First-principles data

PBEsol gives CdAsP (C2, monoclinic) (external pressure of 1.5 GPa) a volume of 20.0 Å³ per atom. vdW-DF3-opt1 predicts that Sc3PdNi2 (P4/mmm, tetragonal) has a volume of 15.9 Å³ per atom.